Calculated properties

At the r2SCAN meta-GGA level, As on O's site in monoclinic HfO2 (P21/c) (charge -1, on the O site with 3 Hf at 2.04 to 2.14 Å) (remark: such values missed their lab check, which had only other elements; the frozen core may make Hf's shifts 10 to 20% too large) shows an initial-state Hf 4f core-level binding-energy shift relative to the perfect crystal, averaged over 2 atoms 2.4 Å from the defect center of -0.53 eV, an initial-state Hf 4f BE shift vs. pristine bulk (one atom, 2.6 Å from defect center) of -0.22 eV, an initial-state Hf 4f BE shift vs. pristine bulk (one atom, 2.8 Å from defect center) of -0.20 eV and an initial-state Hf 4f BE shift vs. pristine bulk (one atom, 3.1 Å from defect center) of -0.14 eV.